Within r²SCAN, In2Pd6P [No. 189] is found to have a mean Bader basin volume (Pd) of 16.8 Å³, a mean Bader basin volume (In) of 15.4 Å³ and a mean Bader basin volume (P) of 12.1 Å³.